DFT results

Pb2SSe(11-20) slab (space group R-3m), 8.6 Å film; RPBE (remark: doubtful: it includes the strain energy of another functional's geometry); surface energy γ 0.11 J m-2
AlGa2As3(11-20) slab (space group P3m1), 10.1 Å film; PBE+D3 (remark: doubtful: it includes the strain energy of another functional's geometry); surface energy γ 0.82 J m-2
AlGaO3(11-20) slab (space group R3c), 7.3 Å film; PBE (remark: doubtful: it includes the strain energy of another functional's geometry); surface energy γ 1.54 J m-2
GaSc2N3(10-10) slab (space group P-3m1), 5.4 Å film; PBEsol; surface energy γ 2.16 J m-2